Simulation summary

Task: estimate the r2SCAN+rVV10 result for C30H34Co2N4O8 [P-1].
Answer: formation energy -0.29 eV per atom

Task: estimate the r2SCAN result for Ba2In3MgPt4 [P-4m2].
Answer: formation energy -0.79 eV per atom